Computed values

reaction Ru(PhEt)(chd)* → Ru(cyclo[C(CHCH3)CHCHCHCHCH])(chd)* + H* on Ru(10-11), PhEt: ethylbenzene, chd: 1,3-cyclohexadiene; harmonic transition-state theory on optB88-vdW//rev-vdW-DF2 (remark: the same calculation in rev-vdW-DF2 missed its lab check on barriers; an adsorbed state has a lower form, perhaps behind a barrier); log10 of the forward rate constant in s⁻¹ (200 °C): 8.4; log10 of the forward rate constant in s⁻¹ (300 °C): 9.2; log10 of the forward rate constant in s⁻¹ (400 °C): 9.8
the reaction CH2N* → CH2* + N* on Al/Cu-terminated η2-CuAl(001) (axes b < c < a); harmonic transition-state theory on rev-vdW-DF2 (remark: this method missed its lab check on barriers; a structure isn't fully relaxed); log10 of the forward rate constant in s⁻¹ (200 °C): -6.2; log10 of the forward rate constant in s⁻¹ (300 °C): -2.8; log10 of the forward rate constant in s⁻¹ (400 °C): -0.4
the reaction CH3CH(CH3)OH* → CH3CH(CH3)O* + H* on Mo(110) precovered with 1.7 C6H6 per nm², 1.75 nm² cell; harmonic transition-state theory on optB88-vdW//rev-vdW-DF2 (remark: the same calculation in rev-vdW-DF2 missed its lab check on clean surfaces' barriers; may be too fast, as any rise to the separated fragments isn't counted); log10 of the forward rate constant in s⁻¹ (200 °C): 12.5; log10 of the forward rate constant in s⁻¹ (300 °C): 12.6; log10 of the forward rate constant in s⁻¹ (400 °C): 12.6
the reaction ScI3* + SiH3* → ScI2* + SiH3I* on Sc/Si-terminated ScSi(010) (axes c < a < b); harmonic transition-state theory on r2SCAN+rVV10//rev-vdW-DF2 (remark: the same calculation in rev-vdW-DF2 missed its lab check on barriers; the barrier may be too low, as DFT didn't follow the whole path; the path's real top is probably higher; only an estimate, as no saddle converged); log10 of the forward rate constant in s⁻¹ (200 °C, per site at unit coverages): -3.6; log10 of the forward rate constant in s⁻¹ (300 °C, per site at unit coverages): -0.7; log10 of the forward rate constant in s⁻¹ (400 °C, per site at unit coverages): 1.4
the reaction Hf(NH)Br4* → Hf(HBr)NBr3* on Hf/N-terminated HfN(100); harmonic transition-state theory on rev-vdW-DF2 (remark: this method missed its lab check on barriers; no saddle was found on the path); log10 of the forward rate constant in s⁻¹ (200 °C): -9.1; log10 of the forward rate constant in s⁻¹ (300 °C): -5.0; log10 of the forward rate constant in s⁻¹ (400 °C): -2.1
AlH2(CH3)* dissociation to AlH2* + CH3* on NiAl(100)-Al; harmonic transition-state theory on optB88-vdW//rev-vdW-DF2 (remark: the same calculation in rev-vdW-DF2 missed its lab check on barriers; no saddle was found on the path); log10 of the forward rate constant in s⁻¹ (200 °C): 5.9; log10 of the forward rate constant in s⁻¹ (300 °C): 7.2; log10 of the forward rate constant in s⁻¹ (400 °C): 8.0; log10 of the backward rate constant in s⁻¹ (300 °C, per site at unit coverages): 5.9; log10 of the reaction probability per collision from the gas (300 °C): 0.0
CpRh(COD)* -> (COD)Rh(cyclo[CCHCHCHCH])* + H* on rhodium(100), cod: 1,5-cyclooctadiene; harmonic transition-state theory on r2SCAN+rVV10//rev-vdW-DF2 (remark: the same calculation in rev-vdW-DF2 missed its lab check on barriers); log10 of the forward rate constant in s⁻¹ (200 °C): 6.5; log10 of the forward rate constant in s⁻¹ (300 °C): 7.6; log10 of the forward rate constant in s⁻¹ (400 °C): 8.4; log10 of the reaction probability per collision from the gas (300 °C): 0.0
SiCl3CH3(ads) → CH3(ads) + SiCl3(ads) on NiSi(010) (Ni–Si termination, axis order b < a < c); harmonic transition-state theory on rev-vdW-DF2 (remark: this method missed its lab check on barriers; a lower path, on which other bonds change too, may exist; only an estimate, as no saddle converged); log10 of the forward rate constant in s⁻¹ (200 °C): -4.3; log10 of the forward rate constant in s⁻¹ (300 °C): -1.4; log10 of the forward rate constant in s⁻¹ (400 °C): 0.7; log10 of the backward rate constant in s⁻¹ (300 °C, per site at unit coverages): -8.7; log10 of the reaction probability per collision from the gas (300 °C): -14.0
SiHCl3* dissociation into SiCl3* and H* on Si-terminated NbSi2(10-12) with 6.5 preadsorbed Br atoms per nm², slab area 1.53 × 10⁻¹⁴ cm² per cell; harmonic transition-state theory on rev-vdW-DF2 (remark: this method missed its lab check on clean surfaces' barriers; the surface itself rearranges; the barrier may be too high, as the path starts above the reactants' lowest state; the layer rearranges into a higher form than its reference, and a lower one may exist; may be too fast, as any rise to the separated fragments isn't counted); log10 of the forward rate constant in s⁻¹ (200 °C): -1.9; log10 of the forward rate constant in s⁻¹ (300 °C): 0.5; log10 of the forward rate constant in s⁻¹ (400 °C): 2.1
reaction MoH2Cp2* → MoHCp2* + H* on Si-terminated tetragonal MoSi2(112) precovered with 7.3 H per nm², slab area 1.65 × 10⁻¹⁴ cm² per cell; harmonic transition-state theory on r2SCAN+rVV10//rev-vdW-DF2 (remark: the same calculation in rev-vdW-DF2 missed its lab check on clean surfaces' barriers; the surface itself rearranges; may be too fast, as any rise to the separated fragments isn't counted); log10 of the forward rate constant in s⁻¹ (200 °C): 5.8; log10 of the forward rate constant in s⁻¹ (300 °C): 7.0; log10 of the forward rate constant in s⁻¹ (400 °C): 7.9
the reaction CH3CH2I* → C2H5* + I* on Ir(111) precovered with 1.9 (Cp) per nm², 1.61 nm² cell; harmonic transition-state theory on RPBE//rev-vdW-DF2 (remark: the layer has a lower arrangement that the search missed; further bonds break past the saddle; the reactant is unbound in this method, so this means little); log10 of the forward rate constant in s⁻¹ (200 °C): 9.0; log10 of the forward rate constant in s⁻¹ (300 °C): 9.7; log10 of the forward rate constant in s⁻¹ (400 °C): 10.2
SiH3CH3* → SiH2CH3* + H* on Si-terminated PtSi(011) (b < a < c) with 5.1 F nm⁻² preadsorbed, slab area 1.58 × 10⁻¹⁴ cm² per cell; harmonic transition-state theory on rev-vdW-DF2 (remark: this method missed its lab check on clean surfaces' barriers; it may split as it lands); log10 of the forward rate constant in s⁻¹ (200 °C): 8.3; log10 of the forward rate constant in s⁻¹ (300 °C): 9.0; log10 of the forward rate constant in s⁻¹ (400 °C): 9.5
SiHI3(a) → SiI3(a) + H(a) on CoSi2(110)-Co/Si; harmonic transition-state theory on r2SCAN+rVV10//rev-vdW-DF2 (remark: the same calculation in rev-vdW-DF2 missed its lab check on barriers; it probably has a faster way to split; the saddle is mainly another motion than the bond's breaking); log10 of the forward rate constant in s⁻¹ (200 °C): 9.2; log10 of the forward rate constant in s⁻¹ (300 °C): 9.8; log10 of the forward rate constant in s⁻¹ (400 °C): 10.2; log10 of the backward rate constant in s⁻¹ (300 °C, per site at unit coverages): -1.3; log10 of the reaction probability per collision from the gas (300 °C): 0.0
formation of AlF2* and N(CH3)2* from Al(N(CH3)2)F2* on the Ni2Al3(10-11) surface terminated by aluminum; harmonic transition-state theory on RPBE//rev-vdW-DF2 (remark: the barrier may be far too high, as the path may not begin at the reactant's lowest pose); log10 of the forward rate constant in s⁻¹ (200 °C): 2.1; log10 of the forward rate constant in s⁻¹ (300 °C): 4.1; log10 of the forward rate constant in s⁻¹ (400 °C): 5.4; log10 of the backward rate constant in s⁻¹ (300 °C, per site at unit coverages): 5.4; log10 of the reaction probability per collision from the gas (300 °C): 0.0
reaction Ni(Cp)* + H* → Ni* + CpH* on Ni(111); harmonic transition-state theory on optB88-vdW//rev-vdW-DF2 (remark: the same calculation in rev-vdW-DF2 missed its lab check on barriers; the saddle is only one stage's, and another may be higher; DFT didn't follow the whole path); log10 of the forward rate constant in s⁻¹ (200 °C, per site at unit coverages): -0.9; log10 of the forward rate constant in s⁻¹ (300 °C, per site at unit coverages): 1.4; log10 of the forward rate constant in s⁻¹ (400 °C, per site at unit coverages): 3.0; log10 of the backward rate constant in s⁻¹ (300 °C, per site at unit coverages): 9.5
CH3CHCHC(CH3)O* → CH3CCHC(CH3)O* + H* step on the (101) face of Al/Cu-terminated θ-CuAl2; harmonic transition-state theory on optB88-vdW//rev-vdW-DF2 (remark: the same calculation in rev-vdW-DF2 missed its lab check on barriers); log10 of the forward rate constant in s⁻¹ (200 °C): 3.8; log10 of the forward rate constant in s⁻¹ (300 °C): 5.5; log10 of the forward rate constant in s⁻¹ (400 °C): 6.7; log10 of the reaction probability per collision from the gas (300 °C): 0.0